First-principles data

Crystal & Symmetry & Case & Method & Remark & Smallest-magnitude principal value of the ¹⁷⁷Hf hyperfine tensor [MHz] & ¹⁷⁷Hf A-tensor eigenvalue of intermediate magnitude [MHz] & ¹⁷⁷Hf A-tensor eigenvalue of largest magnitude [MHz] \\
\hline
monoclinic hafnium(IV) oxide & - & complex formed by C on the O site and W on the Hf site, charge -2, spin 1, on the O site with 4 Hf at a mean 2.20 Å, about C1 symmetry, nucleus: Hf with 6 O at 2.08 to 2.27 Å and 1 C at 2.16 Å, 3.26 Å from the atom with the most spin & hybrid DFT (HSE06) & hardly checked against measurements for such a metal; the isotropic part lacks core polarization & 21.1 & 22.7 & 22.9 \\
alpha-aluminum(III) oxide & R-3c, no. 167 & complex formed by Hf on the Al site and an O-site vacancy, charge -2, spin 1/2, about C1 symmetry, nucleus: Hf with 5 O at 2.10 to 2.33 Å, part of the defect and with the most spin & hybrid DFT (HSE06) & hardly checked against measurements for such a metal; the orbital term is left out, and may be large; the isotropic part lacks core polarization & -5.91 & 15.0 & -33.9 \\